DFT results

crystal; symmetry; case; functional; remark; substitution energy [eV]
Cu11 Sb3; Pm; Cu-site Co (site 6 of 6), substitution level 1/22; r²SCAN; -; 0.51
LaAuSi; P-6m2; Sr substituting for La, 1 in 8; PET-OMAD-S (machine-learned potential); -; 0.67
Sr1 Zn11; I4₁/amd; Zn-site Ag (site 3 of 3), substitution level 1/22; PBEsol; -; -0.01
Ca2 Na3 O6 Ta1; Fddd; O-site S (site 1 of 2), substitution level 1/12; r²SCAN; -; 3.29
C5 Ta2 Zr4; C2/m; C-site S (site 2 of 3), substitution level 1/15; r2SCAN+SOC; doubtful: it includes the strain energy of another functional's geometry; -0.09
Ba1 Ge12 Pt4; Im-3; Pt-site Zn, substitution level 1/8; r²SCAN; doubtful; 1.75
Hg3 Te7 Zn4; Cm; Zn-site Ag (site 1 of 4), substitution level 1/12; optB86b-vdW; doubtful: it includes the strain energy of another functional's geometry; 0.99
KFeO₂ (potassium ferrite); I-42d; Fe-site Co, substitution level 1/8; r2SCAN+rVV10; -; 1.30
chalcopyrite silver aluminium selenide; I-42d; Se-site S, substitution level 1/16; PBEsol; -; -0.35
Cs2 Hf1 Li2 Se4; C222; Cs-site Rb, substitution level 1/8; N12; doubtful: it includes the strain energy of another functional's geometry; 0.15
Hf3 N8 Ti1 Zr4; R-3m; N-site B (next to 3 Hf and 3 Zr), substitution level 1/16; PBEsol; -; 2.69
Pb1 Pt5 Si1; P4/mmm; Si-site Bi, substitution level 1/4; SG4; -; 3.86
Hf2 Ni2 Si3 Zr1; C2/m; Ni-site Ag (site 1 of 2), substitution level 1/12; vdW-DF2; doubtful: it includes the strain energy of another functional's geometry; 2.09
Cu6 Zn1; R-3; Zn-site Hg, substitution level 1/4; SevenNet-l3i5 (machine-learned potential); -; 1.21
chalcopyrite copper aluminum sulfide; I-42d; S-site Te, substitution level 1/16; PBEsol; -; 1.57
Al6 Cu1 Ni1 Pt2; Cm; Pt-site Zn (next to 8 Al, 2 Cu and 1 Pt), substitution level 1/6; r²SCAN; doubtful; 2.97
La1 Pd7; Fm-3m; La-site Zr, substitution level 1/4; LDA; doubtful: it includes the strain energy of another functional's geometry; -0.64
Ag3 P1 Se4; I-42m; Ag-site Pb (site 1 of 2), substitution level 1/12; PBEsol; -; 0.20
Al4 Cu1 Ni3; Im-3m; Al-site Zn, substitution level 1/16; LDA; doubtful: it includes the strain energy of another functional's geometry; 0.68
ordered Zr₀.₅Ti₀.₅Se₂; P2/m; Zr-site vanadium, substitution level 1/4; PET-OMat-S (machine-learned potential); doubtful: it includes the strain energy of another functional's geometry; 2.15
monoclinic zinc tungstate; -; Zn-site Fe, substitution level 1/4; r²SCAN; -; 0.59
Ge15Si; Fmm2; Al substituting for Ge (site 4 of 5), 1 in 30; SOGGA; doubtful: it includes the strain energy of another functional's geometry; 0.47
Ta4Al3; P6/mmm; V substituting for Ta (8-fold site), 1 in 16; r²SCAN; -; -0.02
Ga7AlTe3Se5; P3m1; Br substituting for Se (site 2 of 5), 1 in 15; r2SCAN+D3(BJ); -; 1.59
Ag2 S3 Sn1 Te1 Zn1; P1; Te-site I, substitution level 1/5; HSE06; -; 0.30
Bi1 F5 Ni1; C2/c; Bi-site Pb, substitution level 1/4; r2SCAN+rVV10; "not the ground state; doubtful: it includes the strain energy of another functional's geometry"; 1.13
P3 Ru1; P-1; P-site Sn (site 4 of 6), substitution level 1/36; HSE06; doubtful: it includes the strain energy of another functional's geometry; 3.11
chalcopyrite cadmium germanium phosphide; -; Ge-site Zn, substitution level 1/8; PET-OMat-S (machine-learned potential); -; 0.61
Al1 Cr1 Cu1; P4/nmm; Al-site Zn, substitution level 1/8; r2SCAN+SOC; -; 0.69
As1 La4 S2 Sn1; P2/m; As-site P, substitution level 1/4; r²SCAN; -; 0.05
delta-molybdenum mononitride; P6₃mc; Mo-site Sc (site 1 of 2), substitution level 1/16; LDA; doubtful: it includes the strain energy of another functional's geometry; -2.10
Sb4 Si1 Te7; P-3m1; Si-site Bi, substitution level 1/4; LDA; doubtful: it includes the strain energy of another functional's geometry; -0.27